gas-phase dissociative electron attachment e⁻ + InHMe → InH⁻ + CH3
functional: B2GP-PLYP-D3(BJ)//ωB97X-D3(BJ)
remark: not checked against measurements
reaction threshold energy from thermochemistry at 0 K: 0.81 eV

Cu (space group Fm-3m), (354) surface, unreconstructed, vicinal to (111)
functional: RPBE on rescaled PBEsol geometries
remark: not checked against measurements
surface energy σ: 1.23 J/m2
expt.: Cu (Fm-3m): mean surface energy 1.73 J/m²

non-crystalline TiO2 with 4.1 surface OH groups per square nanometer, reaction O-H* + Ti(NMe2)4 → O-Ti(NMe2)3* + HNMe2 (Ti(NMe2)4 = tetrakis(dimethylamido)titanium) at a full inhibitor layer of (dimethylamino)trimethylsilane (bound by SiMe3(NMe2) + H* → SiC3H9* + C2H7N; 3.4 per nm²), less one molecule per cell,, cell footprint 1.46 nm²
functional: rev-vdW-DF2//r2SCAN+rVV10
remark: not checked against measurements; one patch of a glass that a learned potential made
apparent barrier (transition state vs. separated reactants): -0.78 eV
final-state energy with products adsorbed, relative to reactants at infinite separation: -1.36 eV
energy of the separated products relative to the separated reactants: -1.27 eV

tetragonal (P42/nmc) Hf0.5Zr0.5O2, clamped to the polar phase's (111) plane at -1% biaxial strain, in its own lowest orientation, one quasi-random Hf16Zr16O64 cell
functional: DFT (LDA)
remark: the same calculation in r2SCAN+rVV10 missed its lab check; functionals disagree widely
mean static dielectric constant at fixed strain: 47.4
static relative permittivity perpendicular to the film plane, strain held fixed, 4-fold axis inclined about 55° to the normal: 59.5
smallest principal component of the clamped static dielectric tensor: 19.2
intermediate principal static κ at fixed strain: 44.7
highest principal component of the static clamped-strain permittivity: 78.4

InGaZnO4 (R3m) with Sn on 11.1% of the In sites (1.4×10²¹ cm⁻³), crystal with Ga and Zn in separate layers, periodic array of neutral dopants, at the undoped r2SCAN lattice, no spin-orbit coupling
functional: TASK on r2SCAN geometries
remark: not checked against measurements
E_V(doped) − E_V(undoped) with the host cores aligned: 0.013 eV
retained spectral weight at the valence band maximum (VBM): 99 %
Sn character at the top of the valence band: 0.0 %
ΔE_CBM (doped minus undoped, host cores aligned): -0.180 eV
Bloch character retained by the conduction band edge: 98 %
CBM weight on Sn: 4.6 %

indium phosphide, Te-for-P substitution, in the q = +1 charge state
functional: DFT-PBEsol
distance between Te and its 4 nearest In neighbours: 2.85 angstrom
Te–In stretching force constant for the 4 nearest In neighbors: 3.9 eV/Å²

gas-phase protolysis Co(acac)2 + HCl → Co(acac)Cl + Hacac, Hacac: acetylacetone (enol), acac: acetylacetonate
functional: PBE0-D3(BJ)//ωB97X-D3(BJ)
remark: the same calculation in ωB97M-V missed its lab check on transition metals' reaction enthalpies
enthalpy change of the reaction at 298 K: 29.6 kJ mol⁻¹

silicon, substitutional Al dopant complexed with interstitial Cr, charge 0, spin 5/2, about C3v symmetry, nucleus: Si with 4 Si at 2.32 to 2.41 Å and 1 Cr at 2.50 Å, 2.5 Å from the atom with the most spin, mean of 3 alike
functional: DFT-HSE06
spin density integrated over the atom's Voronoi cell: 0.083 electrons
N_s↑ − N_s↓ in the atom's PAW sphere: -0.005 electrons
local p-channel spin population (PAW-sphere projection): 0.013 electrons
N_d↑ − N_d↓ in the atom's PAW sphere: 0.009 electrons